Calculated properties

the elementary step Cu(acac)2(ads) → Cu(CH₃C(O)CHC(CH₂)O)(acac)(ads) + H(ads) on the Al-terminated (001) surface of θ-CuAl₂ precovered with 1.6 CH₃CH(CH₂)CH₃ per nm² (1.83 nm² cell, acac: acetylacetonate) was studied in optB88-vdW//rev-vdW-DF2 (remark: the same calculation in rev-vdW-DF2 missed its lab check on clean surfaces' barriers; the surface itself rearranges; a bond is so stretched that an adsorbate may be little more than its pieces; the layer rearranges into a lower form than its reference; an adsorbed state may be short-lived; it may split as it lands; counts from the reactant's rearranged layer), where its reaction barrier measured from the adsorbed reactant equals 1.01 eV.
the reaction Rh(CH2CHCHCH2)(Cp)* → Rh(Cp)* + CH2CHCHCH2* on Rh(111) precovered with 5.7 NH per nm² (1.57 nm² of surface per periodic cell) was studied in RPBE//rev-vdW-DF2 (remark: an adsorbate's ring lies on the surface, and has nearly left its metal; an adsorbed state may be short-lived; the barrier may be too high, as the path starts above the reactants' lowest state; the saddle has no imaginary mode on a rigid slab; DFT didn't follow the whole path; the reactant is unbound in this method, so this means little), where its reaction barrier measured from the adsorbed reactant equals 0.90 eV.
the reaction Al(Me-amd)I2* → AlI₂* + Me-amd* on Al-terminated NiAl(100) (Me-amd: N,N'-dimethylacetamidinate) was studied in rev-vdW-DF2 (remark: this method missed its lab check; a bond is so stretched that an adsorbate may be little more than its pieces; the surface itself rearranges; only an estimate, as no saddle converged; further bonds break past the saddle), where its reaction barrier measured from the adsorbed reactant equals 1.04 eV.
the decomposition of surface-bound Al(CH₃)₂Cl₂ to surface-bound Al(CH₃)Cl₂ and CH₃ on aluminum-terminated Ni₂Al₃(101̄1) was studied in RPBE//rev-vdW-DF2, where its reaction barrier measured from the adsorbed reactant equals 0.63 eV.
SiH₂CH₃* dissociation to SiHCH₃* + H* over Si-terminated HfSi(210) (lattice constants b < c < a) was studied in optB88-vdW//rev-vdW-DF2 (remark: the same calculation in rev-vdW-DF2 missed its lab check), where its reaction barrier measured from the adsorbed reactant equals 0.30 eV.
the reaction Al(CH3CH(CH2)CH3)(CH3O)* → Al(CH3CH(CH2)CH3)* + CH3O* on Al-terminated D023-ZrAl3(110) was studied in optB88-vdW//rev-vdW-DF2 (remark: the same calculation in rev-vdW-DF2 missed its lab check), where its reaction barrier measured from the adsorbed reactant equals 0.65 eV.
the dissociation of adsorbed RuH₂(PF₃)₄ into adsorbed RuH(PF₃)₄ and adsorbed H on the Al-terminated (100) surface of RuAl precovered with 13.6 H per nm² (1.61 nm² of surface per periodic cell) was studied in optB88-vdW//rev-vdW-DF2 (remark: the same calculation in rev-vdW-DF2 missed its lab check on clean surfaces' barriers; an adsorbed state may be short-lived; it may split as it lands; only an estimate, as no saddle converged), where its reaction barrier measured from the adsorbed reactant equals 0.00 eV.
the reaction cyclo[CH(CH₃)CH₂N(CH₃)₂SiO]* → SiN(CH₂CH(CH₃)(O))(CH₃)₂* on Ni(111) was studied in RPBE//rev-vdW-DF2, where its reaction barrier measured from the adsorbed reactant equals 1.71 eV.